r2SCAN run on C1 Sb1 Th2 (space group R-3m) finished: calculated band gap = 0.00 eV
HSE06 run on Ba12 Mo1 P11 Sn3 Zn1 (space group P1) finished: calculated direct band gap = 0.68 eV
r²SCAN+rVV10 run on Bi3 Sr5(11-21) (space group P6_3/mcm) finished: E_vac − EF = 2.61 eV
r2SCAN run on jeppeite (potassium hexatitanate), (20-1) face finished: surface energy σ = 0.76 J/m2
rev-vdW-DF2 run on Sc1 Se3 (space group P4/ncc) finished: density = 5.45 g/cm^3, ΔE vs. competing phases = 39 meV/atom, DOS at EF = 0.27 per eV per atom
vdW-DF-cx run on H2 Lu2 O6 Sc2 Se1 (space group R-3m) finished: calculated direct band gap = 2.05 eV
r²SCAN+rVV10 run on Hg7 Mg7 Mo1 S8 Se8 Zn1 (space group Pm) finished: maximum local moment m_max = 2.23 Bohr magnetons, saturation magnetisation μ_0M_s = 0.00 T, absolute value of the spin polarization at EF = 0.00 %, energy change from FM to the most stable non-FM ordering = -17 meV per magnetic atom
r2SCAN run on Al1 Ca1 Ge1 N3(010) (space group Cc) finished: ionisation energy I at the semilocal level = 5.22 eV, E_vac − E_CBM (semilocal DFT) = 1.38 eV
r2SCAN run on Ag1 F2 Na1 (space group R-3m) finished: formation enthalpy = -2.07 eV atom⁻¹
r2SCAN run on NaHf2N3 (space group Fddd), neutral N vacancy finished: change in total cell magnetization due to one vacancy = 0.00 Bohr magnetons
r2SCAN run on Ta20N19 (space group R-3m) finished: magnetic moment per atom = 0.00 μ_B/atom
PBEsol run on K1 La4 O4 Te3 Tl1 (space group I4mm) finished: density = 6.57 g/cm^3, ΔE vs. competing phases = 31 meV/atom
HSE06 run on orpiment (As2S3) (space group P21/c) finished: calculated direct band gap = 2.70 eV; vs expt.: As2S3 (phase not stated): smallest direct gap 2.9 eV (single crystal, 10 K, strong direct-transition edge, optical absorption)
r2SCAN run on LiCa3ErO5 (space group C2) (remark: without LO-TO splitting) finished: ω_max(Γ) = 561 1/cm
HSE06 run on Bi2Sc2HfSnO12 (space group Cmm2) finished: calculated direct band gap = 2.79 eV, calculated Eg^SOC = 2.83 eV
r²SCAN+rVV10 run on In4SbTe3 (space group Pm-3m) finished: formation enthalpy = -0.33 eV atom⁻¹